Simulation summary

r²SCAN run on CsNa2Gd2(BO3)(PO4)2 (Cmcm) finished: electric field gradient V_zz at Cs = 4.87 ×10²¹ V/m², quadrupole asymmetry parameter for cesium = 0.42, unsigned quadrupole coupling constant (QCC) of Cs = 0.404 MHz, highest NQR transition frequency for Cs = 0.085 MHz, electric field gradient V_zz at Na = 1.85 ×10²¹ V/m², quadrupole asymmetry parameter for sodium = 0.51
r²SCAN run on La7ScAl8O24 (Pm-3m) finished: electric field gradient V_zz at Sc = 0.00 ×10²¹ V/m², electric field gradient V_zz at Al = -0.052 ×10²¹ V/m², quadrupole asymmetry parameter for aluminum = 0.00, unsigned quadrupole coupling constant (QCC) of Al = 0.183 MHz, highest NQR transition frequency for Al = 0.055 MHz